{"formula": "fluorinated (010)-oriented beta-phase Ga₂O₃, fluorine areal density 11.6×10¹⁴ cm⁻²", "case": "ligand transfer F* + SOCl2 → Cl* + SOFCl, which hands Cl to a top Ga atom (originally bonded to 3 F and 2 O), in-plane supercell area: 1.37 nm2", "xc": "r²SCAN+rVV10", "remark": "the surface is metastable, as it has a lower form", "new Cl–Ga bond length in the product [angstrom]": 2.34}